formula, case, functional, result
transition state of the gas-phase protolysis Mo((CH3)3CN)2Cl2 + CH3OH → Mo((CH3)3CN)2(CH3O)Cl + HCl, on the singlet potential energy surface, ωB97X-D3(BJ), d(Mo–Cl) of the breaking bond 2.96 Å; MBO(Mo–Cl) for the breaking bond 0.36; d(H–O) of the breaking bond 1.32 Å; MBO(H–O) for the breaking bond 0.27; distance between the Mo and O atoms of the bond being made 2.00 Å; Mayer bond order of the incipient Mo···O bond 0.65
pre-reaction complex of the gas-phase ligand exchange MoH(O)₂Cl + BH₃ → MoH₂(O)₂ + BH₂Cl, spin-zero state, ωB97X-D3(BJ), length of the Mo–Cl bond that is cleaved in the reaction 2.25 Å; Mayer bond order for the molybdenum–chlorine bond that undergoes cleavage in the reaction 1.03; length of the B–H bond that is cleaved in the reaction 1.52 Å; Mayer bond order for the boron–hydrogen bond that undergoes cleavage in the reaction 0.28; r_Mo–H (bond formed during the reaction) 1.75 Å; Mayer bond order for the molybdenum–hydrogen bond established in the course of the reaction 0.66